First-principles data

Task: estimate the vdW-DF3-opt2 result for the point defect H<sub>i</sub><sup>0</sup> in hexagonal Y<sub>4</sub>ZnN<sub>3</sub> (P6<sub>3</sub>/mmc) (48-atom cell).
Answer: D(E) averaged from about 0.4 eV below to about 0.4 eV above E<sub>F</sub> 0.420 states/eV per atom

Task: estimate the DD-r2SCANH result for the point defect Te<sub>Br</sub> in tetragonal lithium bromide (P4<sub>2</sub>/mnm) (1 in 16).
Answer: calculated energy separation between the highest filled and lowest empty states 3.476 eV, total spin moment m<sub>s</sub> of the cell 1 μ_B and maximum spin magnetic moment on a single atom 0.597 μ_B

Task: estimate the N12 result for orthorhombic GeSi<sub>2</sub>(001) (Pmna) (11.0 Å film, hydrogen-capped).
Answer: electron affinity 3.4 eV

Task: estimate the PBEsol+D3(BJ) result for the point defect C<sub>N</sub> (site 4 of 4) in monoclinic In<sub>3</sub>AlN<sub>4</sub> (Pc) (1 in 16).
Answer: total spin moment m<sub>s</sub> of the cell 0.954 μ_B and maximum spin magnetic moment on a single atom 0.386 μ_B